Computed values

Compound; Symmetry; System; Method; Remark; Isotropic ⁸⁹Y hyperfine coupling a [MHz]; Axial ⁸⁹Y hyperfine coupling b (A∥ = a + 2b) [MHz]
cubic Y2O3; Ia-3; V_O center, charge +1, spin 1/2, about C1 symmetry, nucleus: Y with 5 O at 2.21 to 2.31 Å, with the most spin; r²SCAN on HSE06 geometries; "hardly checked against measurements for such a metal; the orbital term is left out, and may be large; the isotropic part lacks core polarization"; -64.9; -7.03